Computed values

compound; symmetry; case; method; remark; result
C6Mn23; Fm-3m; under an applied pressure of 4.5 GPa; PBEsol+DMFT; -; "largest persistent d-electron local moment in the paramagnet 1.074 μB; instantaneous d-shell moment (maximum over sites) 2.291 μB; mass enhancement m*/m 1.677"
S2Se4Sn3Te2Ti; P3m1; -; PBEsol+DMFT; -; "largest persistent d-electron local moment in the paramagnet 0.090 μB; instantaneous d-shell moment (maximum over sites) 1.527 μB; mass enhancement m*/m 1.027"
LiNbRuSi; F-43m; -; PBEsol+DMFT; -; "largest persistent d-electron local moment in the paramagnet 0.016 μB; instantaneous d-shell moment (maximum over sites) 1.701 μB"
Mn2Ag5Ga; P2/m; -; PBEsol+DMFT; -; "largest persistent d-electron local moment in the paramagnet 3.724 μB; instantaneous d-shell moment (maximum over sites) 3.811 μB"
Ni5Pt4; I4/mmm; (001) biaxial strain, ε_∥ = +1.6%, ε_⊥ = 0; PBEsol+DMFT; -; "largest persistent d-electron local moment in the paramagnet 0.394 μB; instantaneous d-shell moment (maximum over sites) 1.067 μB; mass enhancement m*/m 1.821"
Mn2Mo3Ni3Pt2; P4/mmm; biaxial ε_∥ = -2%, (110) plane; PBEsol+DMFT; -; "largest persistent d-electron local moment in the paramagnet 3.503 μB; instantaneous d-shell moment (maximum over sites) 3.671 μB"
Pt5Pd2Zn; I4/mmm; -2.4% biaxial strain in the (100) plane; PBEsol+DMFT; -; "largest persistent d-electron local moment in the paramagnet 0.044 μB; instantaneous d-shell moment (maximum over sites) 0.733 μB; mass enhancement m*/m 1.025"
Co3NiRu; R3m; -; PBEsol+DMFT; -; "largest persistent d-electron local moment in the paramagnet 0.886 μB; instantaneous d-shell moment (maximum over sites) 1.656 μB; mass enhancement m*/m 2.045"
PdCo2Pt5Ni2; P2/m; -; PBEsol+DMFT; -; "largest persistent d-electron local moment in the paramagnet 1.314 μB; instantaneous d-shell moment (maximum over sites) 1.813 μB; mass enhancement m*/m 2.266"
Ru8Ge; I4/mmm; -; PBEsol+DMFT; -; "largest persistent d-electron local moment in the paramagnet 0.114 μB; instantaneous d-shell moment (maximum over sites) 1.585 μB; mass enhancement m*/m 1.207"
AgFe2Ni4Pt; P4/mmm; -; PBEsol+DMFT; -; "largest persistent d-electron local moment in the paramagnet 2.710 μB; instantaneous d-shell moment (maximum over sites) 2.861 μB"
Ti4O5; I4/m; -; PBEsol+DMFT; -; "largest persistent d-electron local moment in the paramagnet 0.185 μB; instantaneous d-shell moment (maximum over sites) 1.435 μB; mass enhancement m*/m 1.369"
CuO2Sr; Cmcm; -3.6% strain along the [001] axis, no transverse cell relaxation; PBEsol+DMFT; -; "largest persistent d-electron local moment in the paramagnet 0.786 μB; instantaneous d-shell moment (maximum over sites) 0.918 μB"
Al3CoTi2; P6_3/mmc; -; PBEsol+DMFT; -; "largest persistent d-electron local moment in the paramagnet 0.408 μB; instantaneous d-shell moment (maximum over sites) 1.671 μB; mass enhancement m*/m 1.373"
LiNa2Se4V; I-42m; -; PBEsol+DMFT; -; "largest persistent d-electron local moment in the paramagnet 0.000 μB; instantaneous d-shell moment (maximum over sites) 1.713 μB"
Ba2CoLiN; P4/mmm; -; PBEsol+DMFT; -; "largest persistent d-electron local moment in the paramagnet 0.797 μB; instantaneous d-shell moment (maximum over sites) 1.699 μB; mass enhancement m*/m 1.808"
L10 CoPt; P4/mmm; -; PBEsol+DMFT; -; "largest persistent d-electron local moment in the paramagnet 1.225 μB; instantaneous d-shell moment (maximum over sites) 1.782 μB; mass enhancement m*/m 2.753"
Al3Hf3Pd2; P-62m; -; PBEsol+DMFT; -; "largest persistent d-electron local moment in the paramagnet 0.036 μB; instantaneous d-shell moment (maximum over sites) 0.846 μB; mass enhancement m*/m 1.006"
Pb2Mo2NO5; P4/mmm; -; PBEsol+DMFT; -; "largest persistent d-electron local moment in the paramagnet 0.204 μB; instantaneous d-shell moment (maximum over sites) 1.677 μB; mass enhancement m*/m 1.248"
TiMoTaSe6; P3m1; -; PBEsol+DMFT; -; "largest persistent d-electron local moment in the paramagnet 0.190 μB; instantaneous d-shell moment (maximum over sites) 1.846 μB; mass enhancement m*/m 1.078"
Fe3Rh2; P4/mmm; -; PBEsol+DMFT; -; "largest persistent d-electron local moment in the paramagnet 2.736 μB; instantaneous d-shell moment (maximum over sites) 2.920 μB"
Co2GeIrSi2; Amm2; -; PBEsol+DMFT; -; "largest persistent d-electron local moment in the paramagnet 0.204 μB; instantaneous d-shell moment (maximum over sites) 1.346 μB; mass enhancement m*/m 1.323"
Cl2ORu; Immm; under an applied pressure of 4 GPa; PBEsol+DMFT; -; "largest persistent d-electron local moment in the paramagnet 0.058 μB; instantaneous d-shell moment (maximum over sites) 1.506 μB; mass enhancement m*/m 1.175"
CaFeGe2Pt; I-4m2; lattice fixed to that of CaCuFeGe2; PBEsol+DMFT; -; "largest persistent d-electron local moment in the paramagnet 0.593 μB; instantaneous d-shell moment (maximum over sites) 1.849 μB; mass enhancement m*/m 1.499"
AgInMgRu; P-42m; -; PBEsol+DMFT; -; "largest persistent d-electron local moment in the paramagnet 0.211 μB; instantaneous d-shell moment (maximum over sites) 1.429 μB; mass enhancement m*/m 1.200"
NiAl4; I4/m; -; PBEsol+DMFT; -; "largest persistent d-electron local moment in the paramagnet 0.055 μB; instantaneous d-shell moment (maximum over sites) 0.988 μB; mass enhancement m*/m 1.103"
Co3Mo; R-3m; lattice fixed to that of TaCo3; PBEsol+DMFT; -; "largest persistent d-electron local moment in the paramagnet 0.307 μB; instantaneous d-shell moment (maximum over sites) 1.783 μB; mass enhancement m*/m 1.585"
MnNiSeS; Pmm2; -; PBEsol+DMFT; -; "largest persistent d-electron local moment in the paramagnet 1.407 μB; instantaneous d-shell moment (maximum over sites) 2.487 μB; mass enhancement m*/m 2.159"
BCFeHf; P4/nmm; (001) biaxial strain, ε_∥ = +4.5%, ε_⊥ = 0; PBEsol+DMFT; not the ground state; "largest persistent d-electron local moment in the paramagnet 0.981 μB; instantaneous d-shell moment (maximum over sites) 1.968 μB; mass enhancement m*/m 2.301"
Ru4IrCoSi2; P-4m2; -; PBEsol+DMFT; -; "largest persistent d-electron local moment in the paramagnet 0.790 μB; instantaneous d-shell moment (maximum over sites) 1.595 μB; mass enhancement m*/m 1.610"
AsMgNi; F-43m; lattice fixed to that of NiZnAs; PBEsol+DMFT; -; "largest persistent d-electron local moment in the paramagnet 0.059 μB; instantaneous d-shell moment (maximum over sites) 0.900 μB; mass enhancement m*/m 1.188"
Co4IrZr; F-43m; uniaxial strain ∥ [001]: +1.5%; PBEsol+DMFT; -; "largest persistent d-electron local moment in the paramagnet 0.668 μB; instantaneous d-shell moment (maximum over sites) 1.562 μB; mass enhancement m*/m 1.904"